First-principles data

Task: estimate the scalar-relativistic r²SCAN result for a free pair of neutral hydrogen and xenon atoms (ΔE = E_pair − ΣE_atom, lowest electronic state identified) (remark: not checked against measurements).
Answer: interaction energy (0.25 Å apart) 721.1 eV, interaction energy (0.3 Å apart) 486.8 eV, interaction energy (0.35 Å apart) 339.6 eV, interaction energy (0.4 Å apart) 245.1 eV, interaction energy (0.45 Å apart) 182.6 eV and interaction energy (0.5 Å apart) 139.7 eV